When Zr2Ti2GeSi (P4mm) is calculated with DFT-PBEsol, the density of states within about 0.4 eV of the Fermi energy is 0.823 states/eV per atom. We ran DFT-HSE06 on Pd substituting for Pt in BaPt4Ge12 (Im-3) (1 in 8) and found that its energy of substitution is 0.50 eV. We ran vdW-DF2 on CuVO3 (No. 8) (remark: doubtful: it includes the strain energy of another functional's geometry) and found that its formation energy per atom is -2.01 eV per atom. We ran HSE06+D3(BJ) on a nanosheet of NiNb2S4Se2 (No. 12) (1 layer thick) and found that its density of states within about 0.2 eV of the Fermi energy is 0.141 states/eV per atom. We ran HISS on In2Ga2P3As(11-20) surface (No. 156) (10.1 Å thick film) and found that its E_vac − E_CBM is 3.59 eV. When a neutral arsenic vacancy (site 2 of 3) in GaAl5As3Sb3 (No. 6) (24-atom supercell) is calculated with DFT-r2SCAN (remark: doubtful), the total spin moment ms of the cell is 0.929 μ_B. When CuTa2O6(0 0 1) surface (No. 2) (11.9 Å thick film) is calculated with DFT-PBEsol (remark: not the ground state), the VBM depth below vacuum is 4.88 eV. We ran M08-HX on antimony-site lead in stibioclaudetite (SbAsO3) (substituted fraction x = 1/8) and found that its calculated occupied-unoccupied gap is 3.622 eV, its total spin moment ms of the cell is 1 μ_B and its largest on-site spin moment is 0.290 μ_B. We ran HSE06+D3 on WMoSTe2Se (Pm) and found that its ΔE_mix vs. Pm WMoSSe3 and Pm WMoSTe3 is 1.063 meV per atom. When MgHgTe2 (No. 31) is calculated with PET-MAD-S 1.6 (machine-learned potential), the lowest zone-center optical phonon frequency (negative if imaginary) is 20.20 cm^-1. When RuIr3(1 1 0) surface (No. 123) (5.7 Å thick film) is calculated with mBEEF, the vacuum work function is 5.41 eV. We ran PET-OMat-S (machine-learned potential) on vanadium-site hafnium (next to 3 Ge and 7 Si) in V2Mo2Ge3Si5 (No. 38) (substituted fraction x = 1/6) and found that its energy of substitution is 0.43 eV. When a nanosheet of Cu2Sb2S5 (No. 12) (thickness of 2 layers) is calculated with r2SCAN+D3(BJ), the density of states within about 0.2 eV of the Fermi energy is 0.541 states/eV per atom. When spinel Mg2VO4 is calculated with DFT-r2SCAN, the density of states within about 0.4 eV of the Fermi energy is 0.191 states/eV per atom, the spin polarization ratio near the Fermi energy is 99.87 % and the largest on-site spin moment is 0.813 μ_B. We ran DFT-PBEsol on Cd substituting for In in InAl4P5 (I-4m2) (1 in 5) and found that its energy of substitution is 1.13 eV. When Pb substituting for Cu in CuAu-ordered CuAlSe2 (P-4m2) (1 in 8) is calculated with MS-B86bl (remark: doubtful: it includes the strain energy of another functional's geometry), the energy of substitution is 1.16 eV.